Computed values

With r²SCAN molecular dynamics, we obtain for the recoil ejection of Cu from the surface of bare Cu(100) surface (one run with a 6.872 eV kick on the outermost Cu, bonded to the surface by 8 Cu-Cu bonds, 25° from the outward normal at a random open azimuth, 1.01 nm² surface cell at 0 K) (remark: may be off, as the trajectory didn't conserve energy well) a magnetisation integrated within the Cu's atomic spheres at t = 12.98 fs of 0.00 μ_B, a magnetisation integrated within the Cu's atomic spheres at t = 25.57 fs of 0.00 μ_B, a magnetisation integrated within the Cu's atomic spheres at t = 38.93 fs of 0.00 μ_B, a magnetisation integrated within the Cu's atomic spheres at t = 55.57 fs of 0.00 μ_B, a magnetisation integrated within the Cu's atomic spheres at t = 73.52 fs of 0.00 μ_B and a magnetisation integrated within the Cu's atomic spheres at t = 92.99 fs of 0.00 μ_B.